DFT results

clean, dimerized Si0.5Ge0.5(100) with p(2x2) dimer buckling, Al atom (in C4H10AlO; bonded to O and C, and to Ge of the surface) of reacted AlMe2(OiPr) (split into C4H10AlO (on Ge and Si) and CH3 (on Si)), coverage 0.82 per nm²
functional: r2SCAN+rVV10
remark: one random arrangement of the alloy; other products may be lower
interatomic distance between bonded Al and O atoms: 1.83 angstrom
interatomic distance between bonded Al and C atoms: 1.94 angstrom
distance from adsorbate Al to the bonded surface Ge atom: 2.41 angstrom
z coordinate relative to the highest non-hydrogen atom of the slab without adsorbate: 0.8 angstrom